Q: What does r2SCAN on HSE06 geometries give for a Pd_Al center in wurtzite AlN (charge -1, spin 1, about Cs symmetry, nucleus: N with 4 Al at 1.90 to 1.91 Å, 3.04 Å from the atom with the most spin)?
A: The quadrupole coupling eQVzz/h of ¹⁴N is 0.15 MHz and the net spin on the atom (in its Voronoi cell) is 0.034 electrons.

Task: estimate the r2SCAN on HSE06 geometries result for a C_B-Si_B pair in c-BN (charge +1, spin 1/2, about Cs symmetry, nucleus: N with 2 B at 1.49 Å and 1 Si at 1.63 Å, 2.07 Å from the atom with the most spin) (remark: this charge is never the stable one).
Answer: quadrupole coupling eQVzz/h of ¹⁴N -1.51 MHz and net spin on the atom (in its Voronoi cell) 0.135 electrons